DFT results

Formula	Case	Theory	Remark	⁹¹Zr isotropic hyperfine coupling constant [MHz]
baddeleyite (ZrO2)	Vac_O-F_O complex, charge 0, spin 1/2, on the O site with 4 Zr at a mean 2.21 Å and the O site with 3 Zr at a mean 2.09 Å, about C1 symmetry, nucleus: Zr with 5 O at 2.11 to 2.23 Å and 1 F at 2.23 Å, with the most spin	PBEsol on HSE06 geometries	hardly checked against measurements for such a metal; much of the isotropic part may be the PAW potential's error; the isotropic part is numerically unsure by about 3 MHz; the orbital term is left out, and may be large; the isotropic part lacks core polarization	36.0